Simulation summary

amorphous oxide of In and Ga in the atomic ratio 2:1, O atom (bonded to 3 In; 3.80 Å from the defect) at two interstitial H from a split H2 (charge 0; as one H on metal and a hydroxyl; the metals nearest to either H are In at 1.7 Å, Ga at 2.5 Å, In at 2.7 Å, In at 2.8 Å and In at 3.0 Å) | HSE06 on r2SCAN geometries (remark: such values missed their lab check; a learned potential made the glass) | C_Q (e²qQ/h) of ¹⁷O 2.84 MHz
Ni2Al3 (P-3m1), Br trapped at a vacancy of Al, the lowest of the inequivalent Al sites, Br next to 5 Ni and 3 Al, including the vacancy's formation, Br taken from Br2 gas, removed Al referred to the pure element | RPBE on rescaled r2SCAN geometries (remark: not checked against measurements) | E_sol (no ZPE) 3.14 eV | energy of dissolution (r2SCAN ZPVE included) 3.15 eV
rutile GeO₂, clean (110) surface, ordered monolayer of the amine C18H39N (R-NH2 → RNH2*, R = octadecyl), coverage 2.8 molecules nm⁻², 1 per surface cell | rev-vdW-DF2 (remark: this kind of calculation missed its lab check; sensitive to the slab's thickness) | film thickness from the topmost atom of the uncoated substrate to the topmost atom of the monolayer, ignoring hydrogen 11.9 angstrom
beta-Ga2O3 (C2/m), Be on Ga's site next to Hf on Ga's site, in its lowest form at each charge | r2SCAN (remark: not checked against measurements) | lowest eigenvalue of the elastic dipole tensor in charge state 0 (positive for lattice expansion) -2.5 eV | second-largest principal component of the elastic dipole tensor for charge state 0 (positive if the defect expands the lattice) -1.0 eV | highest principal component of the elastic dipole tensor, P_max (charge state 0, positive for expansion of the host) -0.5 eV
4H-SiC(000-1) slab whose top-layer C atoms are each capped with a single H, etch step (*Si)3CH + CF3(g) → (*Si)3C• + CHF3(g) (CF3• taking H), 0.98 nm² surface cell | r2SCAN+rVV10 (remark: on the hexagonally stacked one of this polytype's two terraces; charges from the smooth valence density) | partial charge (Bader) on the reacting hydrogen at the transition state 0.15 e
zirconium(IV) silicate (I4₁/amd), H–P complex (Hᵢ–P_{Si}), charge state 0 | r2SCAN | Bader charge on a single Zr atom at 3.2 Å from the defect centre 2.74 e | Bader charge on a single Zr atom at 3.5 Å from the defect centre 2.74 e | O Bader charge averaged over 2 atoms located 3.7 Å from the center of the defect -1.48 e | Bader charge on a single O atom at 3.8 Å from the defect centre -1.48 e | Bader charge on a single O atom at 4.0 Å from the defect centre -1.48 e | Bader charge on a single Zr atom at 4.5 Å from the defect centre 2.75 e
surface-fluorinated bixbyite Y₂O₃(111) (3.1 F_br/nm²), Cl atom (bonded to 2 Y of the surface) of reacted SiMe3Cl (split into C3H9Si (on O) and Cl (on Y)), adsorption density 0.52 nm⁻² | HSE06 ΔSCF on r2SCAN+rVV10 geometries (remark: its lab check passed, but had no case like this; other products may be lower) | EB(Cl 2p3/2) (adsorbate-free surface E_vac = 0, calibrated to one experimental line) 202.91 eV
wurtzite aluminium nitride, Ti–S complex (Ti_{Al}–S_{N}), charge 0, spin 1, about C3v symmetry, nucleus: Al with 4 N at 1.89 to 1.93 Å, 4.35 Å from the atom with the most spin | DD-PBE0 on HSE06 geometries | ²⁷Al quadrupolar coupling constant 3.56 MHz | ∫(ρ↑ − ρ↓) dV over the atom's Voronoi cell 0.004 electrons
surface step Al(C₂H₅)I₂* → AlI₂* + C₂H₅* on aluminum/copper-terminated θ-CuAl₂(101) | r2SCAN+rVV10//rev-vdW-DF2 (remark: the same calculation in rev-vdW-DF2 missed its lab check) | activation energy from the adsorbed reactant 0.66 eV | transition-state level on the energy profile, with the gas-phase reactant as zero -1.42 eV
(111) surface of germanium with every outermost atom terminated by a single hydrogen atom, etch step (*Ge)GeH2(OH) + HF(g) → *GeH + GeH2F(OH)(g) (HF breaking the last Ge-Ge back bond), 1.25 nm² surface cell | HSE06-D3(BJ)//r2SCAN+rVV10 with a CCSD(T) cluster correction (remark: r2SCAN+rVV10 missed its lab check on barriers) | intrinsic activation barrier (referenced to the adsorbed reactants) 2.33 eV | transition-state energy relative to the separated reactants 1.88 eV | Ea,rev (from adsorbed products) 2.10 eV
amorphous phase of In-Ga-Zn-O with 1:3:6 cation stoichiometry, O atom (of a hydroxyl; neighbours Zn at 1.94 Å (which has 4 O), Zn at 1.99 Å (5 O), Zn at 2.07 Å (5 O); H at 0.991 Å; 0.99 Å from the defect) at interstitial H (charge +1; as a hydroxyl; nearest metals Zn at 2.3 Å, Zn at 2.4 Å, Zn at 2.5 Å, Ga at 2.8 Å and Zn at 2.8 Å), broadening of 1 eV, energy axis shifted so the ZnO peak matches experiment | LAK with a full core hole on r2SCAN geometries (remark: such values missed their lab check; a learned potential made the glass) | oxygen K-edge XAS onset (0.25 Mb cross-section threshold) 533.99 eV | spectral centroid Ec of the oxygen K-edge absorption in the range 528 to 548 eV 539.75 eV | O K-edge XANES peak energy (peak 1 of 3) 537.0 eV | hν at the 2nd of 3 O K-edge absorption maxima 539.4 eV | oxygen K-edge NEXAFS peak position (3rd peak out of 3) 541.3 eV
CH₃CH* → CH₂CH* + H* on Si-terminated HfSi(210) (b < c < a) | rev-vdW-DF2 | C–H distance in the transition state, breaking bond 1.83 angstrom | imaginary frequency of the transition state (magnitude, rigid slab) 871 cm^-1 | Q_ads^TS (Bader, net) -1.46 e | zero-point energy correction to the forward activation energy -0.15 eV
HfO2 (Pca21), Al on Hf's site next to Ta on Hf's site, in its lowest form at each charge | r2SCAN (remark: not checked against measurements) | acceptor ionization energy (0/-) 4.27 eV | pressure coefficient of the energy separation from the VBM up to the (0/-1) level 17 meV/GPa | ∂(E_CBM − ε(0/-1))/∂P -6 meV/GPa
bare α-Al2O3(0001), ligand transfer O* + BF3 → O-BF2* + F*, which hands F to a top Al atom (originally bonded to 3 O), 1.37 nm² cell | r2SCAN+rVV10 (remark: other bonds change too) | equilibrium length of the newly formed F-Al bond in the optimized product structure 1.65 angstrom | equilibrium length of the newly formed B-O bond in the optimized product structure 1.45 angstrom
wurtzite zinc monoxide, vacancy–Si complex (Vac_{O}–Si_{Zn}), μ_tot(q = +3) = 1 μB, μ_tot(q = +2) = 0 μB | HSE06 (remark: one charge is never the lowest (negative U); the pair isn't bound at some charges; such energies were too low in their lab check) | Eem for electron capture at q = +3 (vertical, if radiative) 0.40 eV | optical ionization energy (vertical) for electron detrapping from charge +2 2.36 eV | vertical emission energy for radiative capture of a hole by the defect in charge state +2 0.19 eV | E_abs for hole photoemission to the valence band from q = +3 (vertical) 2.14 eV
zinc-blende GaP (F-43m), N on P's site next to a vacancy of P, charge +3, Cs symmetry, local vibrational mode: the 2nd highest of 3 | HSE06 at r2SCAN's lattice | harmonic wavenumber for a supercell of 64 lattice sites with single-k-point sampling 487 cm^-1